Calculated properties

a-InZnO (In:Zn = 1:2), O atom (neighbours Zn at 1.87 Å (which has 3 O), Zn at 1.99 Å (4 O), Zn at 2.00 Å (4 O), Zn at 2.03 Å (4 O); 2.8 Å from the defect) at an O vacancy (charge +2; the missing O was bonded to 1 In and 3 Zn; nearest metals Zn at 1.6 Å, Zn at 2.2 Å, Zn at 2.2 Å, In at 3.2 Å and In at 3.3 Å) by r2SCAN with a full core hole (remark: such values missed their lab check; a learned potential made the glass; includes a lasting rearrangement of the glass) -> O K-edge XANES onset shift (same atom, with defect minus without) -0.09 eV, ΔE_centroid (O K-edge XAS, relative to the same atom without the defect) 0.02 eV
beryllium at the Σ3 (111)[1-10] symmetric tilt grain boundary in fcc copper, Cu substitutional site, 2.1 Å off the boundary plane, 1 solute/0.66 nm² by r²SCAN (remark: this method missed its lab check) -> energy change on moving the solute from a substitutional site in bulk Cu to the segregation site 0.01 eV
amorphous SiO2 surface with 4.1 OH groups per nm², band of the Si-O stretch of O bonded to Hf and Si (mixed with the motion of the slab's own bonds; one mode per cell) at the reacting site after the step O-H* + HfCl4 → O-HfCl3* + HCl, 1.5 nm² supercell by r2SCAN+rVV10 (remark: not checked against measurements; one small patch, and a learned potential made the glass; the product may have lower forms) -> IR intensity per cell from the dynamic dipole normal to the surface 330 km/mol
product complex of the gas-phase ligand exchange WOF4 + Al(N(CH3)2)3 → WO(N(CH3)2)F3 + Al(N(CH3)2)2F, singlet spin state by PW6B95-D3(BJ)//ωB97X-D3(BJ) (remark: not checked against measurements) -> 298 K enthalpy referenced to the isolated reactants -224.2 kJ/mol
CH2CH2OH adsorbed on the (0001) face of ruthenium after preadsorption of 1.9 C5H4CH3 groups per nm², 1.59 nm² surface supercell by rev-vdW-DF2 -> total net Bader charge summed over the adsorbate atoms -0.31 e, work function change upon adsorption, ΔΦ -0.17 eV, top harmonic vibrational frequency of the adsorbed species 3415 cm⁻¹
amorphous multicomponent oxide with In, Ga and Zn cations in a mole ratio of 2:1:2, O atom (neighbours Ga at 1.82 Å (which has 4 O), Zn at 2.01 Å (4 O), In at 2.28 Å (5 O), In at 2.46 Å (6 O); 3.28 Å from the defect) at an O vacancy (charge +2; the missing O was bonded to 3 In; nearest metals In at 2.3 Å, In at 2.4 Å, In at 2.5 Å, Zn at 3.2 Å and In at 3.4 Å) by HSE06 ΔSCF on r2SCAN geometries (remark: not checked against measurements; a learned potential made the glass; includes a lasting rearrangement of the glass; without the cell's charged background, about 0.2 eV higher per unit of positive charge) -> O 1s XPS binding energy shift vs. the mean over O atoms in the defect-free film 0.38 eV
m-zirconium(IV) oxide, Pb_Zr, total spin moment of 0 μB in the 0 charge state and 1 μB in the -1 charge state by DD-r2SCAN (remark: one charge is never the lowest (negative U)) -> mass-weighted displacement ΔQ between charge states 0 and -1 1.72 amu^½ Å, largest atom displacement on changing charge state, 0/-1 0.16 angstrom
BN [F-43m], S on N's site next to Si on B's site, in its lowest form at each charge by DD-r2SCAN (remark: the pair may not be bound; not checked against measurements) -> lowest principal value of the elastic dipole tensor for q = +2, E_F = E_VBM (positive = expansive) 39.7 eV, intermediate principal component of the defect elastic dipole in charge state +2, Fermi energy at the valence-band maximum, positive for a defect that expands the host 44.2 eV, P_1 in the +2 charge state for E_F = E_v (elastic dipole principal values ordered P_1 ≥ P_2 ≥ P_3, positive for dilatation of the crystal) 44.2 eV
CH2OH adsorbed on Mo(110) precovered with 2.3 (EtCp) per nm², 1.75 nm² cell by RPBE//rev-vdW-DF2 (remark: the same calculation in rev-vdW-DF2 missed its lab check on clean surfaces; the clean surface's cell may differ in width) -> adsorption energy difference from the bare surface (positive if weaker) 0.75 eV
amorphous Sc2O3, reaction Sc-O + HF → Sc-F + H-O of one molecule with one Sc-O bond, at one 2.04 Å bond picked as typical, with the attacked Sc bonded to 5 O, and the leaving O to 4 Sc at angles of 88°, 89° and 134° to the bond, before the molecule comes by r2SCAN+rVV10 (remark: a learned potential made the glass) -> Bader effective charge of the Sc being attacked 2.00 e, partial charge (Bader) on the leaving O -1.42 e
the reaction SiH3CH3* → CH3* + SiH3* on Ni/Si-terminated NiSi(111) precovered with 2.6 Si per nm², 1.16 nm² cell by optB88-vdW//rev-vdW-DF2 (remark: the same calculation in rev-vdW-DF2 missed its lab check on clean surfaces' barriers; the clean surface was searched harder than the layer; it binds differently on the clean surface) -> ΔE_TS relative to the clean surface (gas-phase reference for both) 0.18 eV
4H-carborundum, (Sc_Si–Ti_Si) defect complex, 4H polytype, charge 0, spin 1/2, on the quasi-cubic site of Si and the quasi-cubic site of Si, about C1 symmetry, nucleus: Si with 4 C at 1.87 to 1.88 Å, 1.87 Å from the atom with the most spin by r2SCAN on HSE06 geometries (remark: the isotropic part lacks core polarization) -> A_iso(²⁹Si) 25.9 MHz, b(²⁹Si) (A∥ = a + 2b) 0.98 MHz